First-principles data

Cu4ZrS4 [I-42m] | hybrid DFT (HSE06) | calculated band gap 2.83 eV